Calculated properties

[r2SCAN+rVV10] methyl-functionalized amorphous SiO2 (model of SiOCH) with 2.8 Si-CH3/nm² and 1.4 OH/nm², reaction O-H* + TaCl5 → O-TaCl4* + HCl, slab cell with a surface area of 1.45 nm² (remark: one patch of a glass that a learned potential made; the slab may have a lower form): Bader partial charge on the reacting O atom in the transition-state structure = -1.44 e, Bader partial charge on the reacting H atom in the transition-state structure = 0.51 e, Bader partial charge on the reacting Ta atom in the transition-state structure = 2.68 e, Bader partial charge on the reacting Cl atom in the transition-state structure = -0.51 e